DFT results

We ran PBEsol on r2SCAN+rVV10 geometries on a shorted metal-ferroelectric-metal structure of Pca2_1 HfO₂(001) with Ti-terminated TiN(111) as top and bottom electrodes (d = 10 cation planes, B1-phase TiN strained to be commensurate with the film, one domain, abrupt junctions, P referred to the cubic fluorite parent phase) (remark: the same calculation in r2SCAN+rVV10 missed its lab check; includes any change in the interface's bonding) and found that its change in electron Schottky barrier height on polarization reversal (P away from minus toward the electrode) is -0.09 eV.